## triclinic Cs2Li2PbO4 [P-1]
r2SCAN results
remark: the crystal is unstable
energy cost of O2 loss: 0.23 eV per molecule

## monoclinic Cs4Mn3V4O15 [C2/m], species: O2
r²SCAN+U results
energy cost of O2 loss: 5.57 eV per molecule
mass of O2 liberated in step 1 per unit mass of starting material: 1.8 %

## CrVO4-type thallium(III) phosphate
r2SCAN results
energy cost of O2 loss: 1.30 eV per molecule
mass of O2 liberated in step 1 per unit mass of starting material: 5.3 %

## orthorhombic LiTlO2 [Pmc21]
a search for the first decomposition (r²SCAN), in part estimated by learned potentials results
energy cost of O2 loss: 1.78 eV per molecule
mass of O2 liberated in step 1 per unit mass of starting material: 3.9 %

## SrAg3O4 [Pm-3n]
r2SCAN results
energy cost of O2 loss: 1.12 eV per molecule
mass of O2 liberated in step 1 per unit mass of starting material: 6.7 %

## orthorhombic KAgO2 [Cmcm]
r2SCAN results
remark: the crystal is unstable
energy cost of O2 loss: 0.81 eV per molecule

## monoclinic Sr2ReO5 [C2/m]
r2SCAN results
remark: the crystal is unstable
energy cost of O2 loss: 5.17 eV per molecule

## orthorhombic strontium plumbate [Pnma], species: O2, start: crystal
PBE results
energy cost of O2 loss: 1.14 eV per molecule
mass of O2 liberated in step 1 per unit mass of starting material: 2.3 %

## monoclinic NaSr2IO6 [P21/c]
r2SCAN results
energy cost of O2 loss: 2.65 eV per molecule
mass of O2 liberated in step 1 per unit mass of starting material: 15.2 %

## double perovskite La2MgRhO6
r2SCAN results
energy cost of O2 loss: 3.38 eV per molecule
mass of O2 liberated in step 1 per unit mass of starting material: 1.6 %

## monoclinic RbScCr2O8 [C2/m]
r2SCAN results
energy cost of O2 loss: 1.93 eV per molecule
mass of O2 liberated in step 1 per unit mass of starting material: 9.9 %

## monoclinic K3VO(CO3)(O2)2 [Cm]
r2SCAN results
remark: the crystal is unstable
energy cost of O2 loss: -0.67 eV per molecule

## tetragonal SrGdNiO4 [I4mm]
r2SCAN results
remark: the crystal is unstable
energy cost of O2 loss: 2.50 eV per molecule

## Ba2CrNbO6 [R-3m]
r2SCAN results
remark: the crystal is unstable
energy cost of O2 loss: 8.64 eV per molecule

## triclinic Na5Li3Fe2O10 [P-1]
r²SCAN+U results
remark: the crystal is unstable
energy cost of O2 loss: -0.67 eV per molecule

## monoclinic Na3BiO4 [P2/c], species: O2, start: crystal
PBE results
energy cost of O2 loss: 2.01 eV per molecule
mass of O2 liberated in step 1 per unit mass of starting material: 4.7 %